Simulation summary

| Formula | Case | Theory | Remark | Segregation energy at the preferred site with respect to the substitutional position in bulk Mo (negative = exothermic) [eV] |
|---|---|---|---|---|
| Ca segregant at the Σ3 (111)[1$\bar{1}$0] STGB in bcc Mo | one solute atom per 0.69 nm² | PBEsol | the same calculation in r2SCAN missed its lab check | -1.04 |